Calculated properties

RbLiSO4 (lithium rubidium sulfate) (space group I-4) by DFT-HSE06 => net moment 0.0 μB/atom
SrLaNi3As3O (space group P4/nmm) by DFT-r2SCAN => net moment 0.0 μB/atom
Sn2SbTe (space group R-3m) by DFT-r2SCAN => net moment 0.0 μB/atom
NbO2F (niobium dioxyfluoride) (space group Cmmm) by DFT-r2SCAN => net moment 0.0 μB/atom
NF6H (space group I-4m2) by rev-vdW-DF2 => net moment 0.0 μB/atom
KBH4 (potassium borohydride) (space group P3m1) by r²SCAN+rVV10 => net moment 0.0 μB/atom
Nb2ScC2P (space group P6_3/mmc) by DFT-r2SCAN => net moment 0.0 μB/atom
InSeBr (indium selenide bromide) (space group R3m) by HSE06+D3 => net moment 0.0 μB/atom
RuThSi3 (space group I4mm) by DFT-r2SCAN => net moment 0.0 μB/atom
ReTc3 (space group P-6m2) by DFT-r2SCAN => net moment 0.0 μB/atom
Cd2SiF6 (space group R3m) by DFT-r2SCAN => net moment 0.0 μB/atom
LuK2SbSe4 (space group P2/m) by r²SCAN+rVV10 => net moment 0.0 μB/atom
Cs4N9Br (space group P4_2/mmc) by DFT-r2SCAN => net moment 0.0 μB/atom
Ga2MgY2 (space group P4/mbm) by DFT-PBE => net moment 0.0 μB/atom
CuPtSb (space group F-43m) by DFT-r2SCAN => net moment 0.0 μB/atom
Pd4NiScH4 (space group Cmmm) by DFT-r2SCAN => net moment 0.0 μB/atom
Rb2TeO3 (rubidium tellurite) (space group P-3) by DFT-r2SCAN => net moment 0.0 μB/atom
Sr2ZnWN4 (space group P21/m) by DFT-r2SCAN => net moment 0.0 μB/atom
AlHgF4 (space group P-1) by r²SCAN+D4 => net moment 0.0 μB/atom
RbCl5 (space group Fmm2) by r²SCAN+rVV10 => net moment 0.0 μB/atom
PdCuAl2 (space group Fm-3m) by DFT-r2SCAN => net moment 0.0 μB/atom
Cu2Sc3Y (space group P4/mmm) by DFT-r2SCAN => net moment 0.1 μB/atom
KClF (space group I4/mmm) by r²SCAN+rVV10 => net moment 0.0 μB/atom
AlBiSrO4 (space group Cm) by DFT-r2SCAN => net moment 0.0 μB/atom
SnSb2As2 (space group R-3m) by rev-vdW-DF2 => net moment 0.0 μB/atom
MnSbS2Cl (space group Pnma) by r²SCAN+rVV10 => net moment 0.0 μB/atom
BiThTe (space group P4/nmm) by rev-vdW-DF2 => net moment 0.0 μB/atom
RaAc3 (space group Pm-3m) by DFT-r2SCAN (remark: the magnetic order is undecided) => net moment 0.2 μB/atom
perovskite lanthanum rhodate by DFT-r2SCAN => net moment 0.0 μB/atom
ZrCl3 (zirconium trichloride) (space group R-3c) by optB86b-vdW => net moment 0.0 μB/atom
CrY2O6 (space group C2/c) by DFT-r2SCAN => net moment 0.0 μB/atom
HfNa2H6 (space group P-62m) by DFT-r2SCAN => net moment 0.0 μB/atom